{"compound": "cubic aluminum phosphide", "system": "+2% uniaxial strain along [001]", "method": "GFN1-xTB (tight binding)", "volume per atom [Å3/atom]": 21.7}